First-principles data

InB6Sb7 in R3 | PBEsol | hole conductivity effective mass (directional harmonic mean): 0.195 mₑ